Simulation summary

| Formula | Symmetry | Theory | Result |
|---|---|---|---|
| YNi4As | Cmmm, #65 | r2SCAN | 4p-projected electron count per As site in the occupied bands 3.8; occupied As 4p band centre relative to EF -5.32 eV |
| LaRhPtAl2 | P4/nmm, #129 | r2SCAN | 5d-projected electron count per Pt site in the occupied bands 9.0; occupied Pt 5d band centre relative to EF -3.80 eV; 3p-projected electron count per Al site in the occupied bands 2.0; occupied Al 3p band centre relative to EF -3.10 eV |
| Ni14CuAs | Amm2 | r2SCAN | 3d-projected electron count per Ni site in the occupied bands 8.8; occupied Ni 3d band centre relative to EF -2.26 eV; 3d-projected electron count per Cu site in the occupied bands 9.7; occupied Cu 3d band centre relative to EF -3.33 eV; 4s-projected electron count per As site in the occupied bands 1.7; occupied As 4s band centre relative to EF -12.72 eV |
| Y2ZnIn3 | Pmm2 | r2SCAN | 5p-projected electron count per In site in the occupied bands 2.4; occupied In 5p band centre relative to EF -2.80 eV |
| V2Se | C2/m, #12 | r2SCAN | 3d-projected electron count per V site in the occupied bands 4.0; occupied V 3d band centre relative to EF -1.63 eV; 4p-projected electron count per Se site in the occupied bands 4.5; occupied Se 4p band centre relative to EF -4.82 eV |
| Hf6CrTe2 | P-62m | r2SCAN | 5p-projected electron count per Te site in the occupied bands 4.1; occupied Te 5p band centre relative to EF -5.48 eV |
| CeNi2Al3 | P6/mmm | r2SCAN | 5d-projected electron count per Ce site in the occupied bands 2.6; occupied Ce 5d band centre relative to EF -2.23 eV; 4f-projected electron count per Ce site in the occupied bands 1.0; occupied Ce 4f band centre relative to EF -0.54 eV; 3d-projected electron count per Ni site in the occupied bands 8.9; occupied Ni 3d band centre relative to EF -1.92 eV |
| LaNiGe2 | Cmmm, #65 | r2SCAN | 5d-projected electron count per La site in the occupied bands 2.2; occupied La 5d band centre relative to EF -2.71 eV; 4f-projected electron count per La site in the occupied bands 0.2; occupied La 4f band centre relative to EF -1.80 eV; 3d-projected electron count per Ni site in the occupied bands 8.9; occupied Ni 3d band centre relative to EF -2.20 eV |
| NiCu5 | C2/m, #12 | r2SCAN | 3d-projected electron count per Ni site in the occupied bands 9.0; occupied Ni 3d band centre relative to EF -1.40 eV; 3d-projected electron count per Cu site in the occupied bands 9.8; occupied Cu 3d band centre relative to EF -3.03 eV |
| ZrAl2Si | I-4m2 | r2SCAN | 4d-projected electron count per Zr site in the occupied bands 3.6; occupied Zr 4d band centre relative to EF -2.86 eV; 3p-projected electron count per Al site in the occupied bands 1.9; occupied Al 3p band centre relative to EF -4.64 eV; 3p-projected electron count per Si site in the occupied bands 2.8; occupied Si 3p band centre relative to EF -4.16 eV |
| C8H14B2F8N2 | P2_1/c, #14 | r2SCAN+rVV10 | 2p-projected electron count per C site in the occupied bands 2.9; barycentre of the filled part of the C 2p band referenced to the valence band edge Ev -3.44 eV; 1s-projected electron count per H site in the occupied bands 0.7; barycentre of the filled part of the H 1s band referenced to the valence band edge Ev -3.80 eV; 2p-projected electron count per B site in the occupied bands 0.8; barycentre of the filled part of the B 2p band referenced to the valence band edge Ev -4.41 eV |
| Sc3Ru3GeSi2 | P-62m, #189 | r2SCAN | 3d-projected electron count per Sc site in the occupied bands 1.9; occupied Sc 3d band centre relative to EF -2.31 eV; 4d-projected electron count per Ru site in the occupied bands 7.4; occupied Ru 4d band centre relative to EF -2.52 eV; 4s-projected electron count per Ge site in the occupied bands 1.3; occupied Ge 4s band centre relative to EF -9.98 eV |
| Rb2MnSnO4 | I-4 | r2SCAN+U | 4p-projected electron count per Rb site in the occupied bands 5.9; barycentre of the filled part of the Rb 4p band referenced to the valence band edge Ev -10.79 eV; 3d-projected electron count per Mn site in the occupied bands 5.2; barycentre of the filled part of the Mn 3d band referenced to the valence band edge Ev -2.26 eV; 5s-projected electron count per Sn site in the occupied bands 0.7; barycentre of the filled part of the Sn 5s band referenced to the valence band edge Ev -6.85 eV |
| La3CuO2S3 | Pnma, #62 | r2SCAN | 2p-projected electron count per O site in the occupied bands 4.7; barycentre of the filled part of the O 2p band referenced to the valence band edge Ev -3.40 eV; 3p-projected electron count per S site in the occupied bands 4.7; barycentre of the filled part of the S 3p band referenced to the valence band edge Ev -2.93 eV |
| Sr3Si4P6 | P2_1/m, #11 | r2SCAN | 3p-projected electron count per Si site in the occupied bands 2.5; 3p-projected electron count per P site in the occupied bands 4.2; barycentre of the filled part of the P 3p band referenced to the valence band edge Ev -2.64 eV |
| CrSnTaO6 | P-31c, #163 | r2SCAN+U | 3d-projected electron count per Cr site in the occupied bands 4.0; barycentre of the filled part of the Cr 3d band referenced to the valence band edge Ev -2.13 eV; 5s-projected electron count per Sn site in the occupied bands 0.6; barycentre of the filled part of the Sn 5s band referenced to the valence band edge Ev -7.05 eV; 5p-projected electron count per Sn site in the occupied bands 0.9; barycentre of the filled part of the Sn 5p band referenced to the valence band edge Ev -4.61 eV |
| Sr3Au2Zn9 | Immm | r2SCAN | 5d-projected electron count per Au site in the occupied bands 9.8; occupied Au 5d band centre relative to EF -4.83 eV; 3d-projected electron count per Zn site in the occupied bands 10; occupied Zn 3d band centre relative to EF -7.45 eV |
| Ca2Cu3Ga6 | P-62m, #189 | r2SCAN | 3d-projected electron count per Cu site in the occupied bands 9.7; occupied Cu 3d band centre relative to EF -3.45 eV; 4s-projected electron count per Ga site in the occupied bands 1.2; occupied Ga 4s band centre relative to EF -6.21 eV; 4p-projected electron count per Ga site in the occupied bands 2.4; occupied Ga 4p band centre relative to EF -3.10 eV |
| LaHf2Co9 | R-3m, #166 | r2SCAN | 3d-projected electron count per Co site in the occupied bands 7.8; occupied Co 3d band centre relative to EF -2.61 eV |
| Na4CeIn3S8 | R-3m, #166 | r2SCAN | 3p-projected electron count per S site in the occupied bands 4.8; occupied S 3p band centre relative to EF -3.52 eV |
| Pd4In | C2/m, #12 | r2SCAN | 4d-projected electron count per Pd site in the occupied bands 9.4; occupied Pd 4d band centre relative to EF -2.44 eV; 5s-projected electron count per In site in the occupied bands 1.1; occupied In 5s band centre relative to EF -6.25 eV; 5p-projected electron count per In site in the occupied bands 1.9; occupied In 5p band centre relative to EF -3.55 eV |
| FeRhPtCu | F-43m | r2SCAN | 3d-projected electron count per Fe site in the occupied bands 6.4; occupied Fe 3d band centre relative to EF -3.61 eV; 4d-projected electron count per Rh site in the occupied bands 8.5; occupied Rh 4d band centre relative to EF -2.42 eV; 5d-projected electron count per Pt site in the occupied bands 9.1; occupied Pt 5d band centre relative to EF -3.54 eV |
| PdPtCu2 | P4/mmm, #123 | r2SCAN | 4d-projected electron count per Pd site in the occupied bands 9.4; occupied Pd 4d band centre relative to EF -2.66 eV; 5d-projected electron count per Pt site in the occupied bands 9.2; occupied Pt 5d band centre relative to EF -2.83 eV; 3d-projected electron count per Cu site in the occupied bands 9.7; occupied Cu 3d band centre relative to EF -2.23 eV |
| La2Ni2In | P4/mbm | r2SCAN | 5d-projected electron count per La site in the occupied bands 2.3; occupied La 5d band centre relative to EF -2.11 eV; 4f-projected electron count per La site in the occupied bands 0.2; occupied La 4f band centre relative to EF -1.37 eV; 3d-projected electron count per Ni site in the occupied bands 8.9; occupied Ni 3d band centre relative to EF -1.66 eV |